DFT results

SevenNet-0 (machine-learned potential) predicts that the Ta-Co compound TaCo8 [I4/mmm, #139] has a volume per atom of 11.4 Å³/atom. DFT-LDA gives Ca3In2O6 [I4/mmm] a computed minimum direct band gap of 2.045 eV. DFT (PBEsol) predicts that Hf2NbSn [Cmcm] has a ΔEf of -0.30 eV per atom. EAM (force field) predicts that the Cu-Mo compound Cu3Mo13 [Amm2, #38] has a G_Hill of 104.2 GPa, a Hill-averaged Young's modulus of 267.2 GPa, a Poisson's ratio νH in the Hill approximation of 0.282, a polycrystalline longitudinal sound velocity of 5.925 km/s, a polycrystalline transverse sound velocity of 3.265 km/s and a Debye temperature derived from elastic moduli of 436.7 K.